Calculations on a random solid solution of SrxCr1−xO (x = 0.938) (space group Fm-3m, #225) with r²SCAN yield a net spin moment of 0.00 μB/atom.

With r²SCAN, we obtain for a random solid solution of CuBxFe1−xS2 (x = 0.25) (space group I-42d, #122) a net spin moment of 0.00 μB/atom.

Calculations on a random solid solution of MgxCu1−xWO4 (x = 0.125) (space group P2/c, #13) with r²SCAN (remark: The cell didn't keep the structure that is given, since it was strained by 7%, so its values are those of a distorted form) yield a net spin moment of 0.00 μB/atom and a volume above Vegard's law of 0.6 %.